Calculated properties

compound; space group; functional; result
Hg3UTe2Br6; #12; r2SCAN+U; magnetization 0.054 T
Pu3Br7Cl; #156; r2SCAN+rVV10; "magnetization 0.48 T; spin polarization of the density of states at the Fermi level 100 %"
Na3InCr2S6; #12; r²SCAN; magnetization 0.31 T
TiNi9Al2; #123; r²SCAN; "magnetization 0.15 T; spin polarization of the density of states at the Fermi level -75 %"
Cs2HgUCl6; #11; r2SCAN+rVV10; magnetization 0.065 T
Na2PuCl5; #63; r2SCAN+rVV10; magnetization 0.24 T
Zr6GaSn; Pm-3; r²SCAN; "magnetization 0.095 T; spin polarization of the density of states at the Fermi level 25 %"
KGd(BH4)4; #14; r²SCAN; magnetization 0.37 T